DFT results

## β-Ga2O3 (C2/m), Ge on Ga's site next to Zn on Ga's site, charge +1, spin 1/2, on the Ga site with 4 O at a mean 1.84 Å and the Ga site with 4 O at a mean 1.84 Å, about C1 symmetry, nucleus: Ga with 4 O at 1.83 to 1.87 Å, 3.27 Å from the atom with the most spin
PBEsol on HSE06 geometries results
remark: the isotropic part lacks core polarization
isotropic ⁶⁹Ga hyperfine coupling a: -28.8 MHz
axial ⁶⁹Ga hyperfine coupling b (A∥ = a + 2b): 0.81 MHz